DFT results

formula	symmetry	system	theory	remark	result
BaY2F8	C2/m	holes	HSE06 + SOC	The holes are so heavy that they may hop rather than move in bands, which the calculation assumes	thermopower at 300 K for a doping level of 1e+18 cm⁻³ 760 μV K⁻¹; thermopower at 300 K for a doping level of 1e+19 cm⁻³ 562 μV K⁻¹; thermopower at 300 K for a doping level of 1e+20 cm⁻³ 365 μV K⁻¹; thermopower at 300 K for a doping level of 1e+21 cm⁻³ 180 μV K⁻¹
CdCe₂O₂Se₂	P4₂/nmc	-	r2SCAN+U and HSE06	-	maximum polar-mode LO frequency ωLO 538 1/cm
PdRuZr₂Sb₂	I4̄2d	-	r²SCAN	-	n (E ⊥ c) 4.066; refractive index nc (E ∥ c) 4.090
MgSc₃C	Pm3̄m	-	r²SCAN	-	root-mean-square displacement of Sc along one axis at 0 K 0.046 Å; root-mean-square displacement of Mg along one axis at 0 K 0.059 Å; root-mean-square displacement of C along one axis at 0 K 0.060 Å